{"formula": "tetragonal silver magnesium tin sulfide (Ag2MgSnS4)", "sg": "P-4", "xc": "r²SCAN", "net magnetic moment [μB/atom]": 0.00}
{"formula": "LiSb3O4Cl2", "sg": "Amm2", "xc": "r2SCANh", "volume [Å³/atom]": 16.4}
{"formula": "(2 1 1)-oriented cubic intermetallic TiTaRu2 surface", "sg": "Fm-3m", "xc": "r²SCAN", "work function [eV]": 3.96}
{"formula": "orthorhombic silicon monotelluride (SiTe)", "sg": "Cmc2_1", "xc": "diffusion Monte Carlo on cohesion (with LDA's fixed nodes)", "cohesive energy by diffusion Monte Carlo [eV per atom]": 3.644}
{"formula": "orthorhombic cesium sulfide (CsS4)", "sg": "Pbcm", "xc": "r2SCAN+rVV10", "theoretical band gap [eV]": 1.47}
{"formula": "orthorhombic intermetallic Rh2AgZn3", "sg": "Cmmm", "xc": "r²SCAN", "density [g/cm³]": 10.16, "energy above competing phases [meV/atom]": -1, "cohesive energy [eV/atom]": 3.40, "states at Fermi level [per eV per atom]": 0.14}
{"formula": "rhombohedral lanthanum uranium nitride (LaUN2)", "sg": "R-3m", "xc": "r²SCAN", "formation energy [eV/atom]": -1.59}
{"formula": "ScAsO3", "sg": "R3c", "xc": "r²SCAN", "volume [Å³/atom]": 12.5}
{"formula": "MgZn3S4", "sg": "P-43m", "xc": "derived from AFQMC on cohesion (with the RPA's size correction)", "correlation contribution to the cohesive energy [eV per atom]": 1.14}
{"formula": "tetragonal In2AsP", "sg": "P-4m2", "xc": "HSE06", "volume [Å³/atom]": 27.1}
{"formula": "tetragonal strontium palladium arsenide (SrPd2As2)", "sg": "I4/mmm", "case": "(1 0 4) face", "xc": "r²SCAN", "surface energy [J/m2]": 0.70}
{"formula": "cubic perovskite NbBaO3", "xc": "PBEsol+DMFT at 600 K, paramagnetic", "mass enhancement by DMFT": 1.26, "electronic heat capacity coefficient γ by DMFT, per formula unit [mJ/(mol K²)]": 4.5, "largest instantaneous local moment along one axis by DMFT [μB]": 1.49, "paramagnet's largest lasting local moment along one axis by DMFT [μB]": 0.19, "paramagnet's gap by DMFT [eV]": 0.0}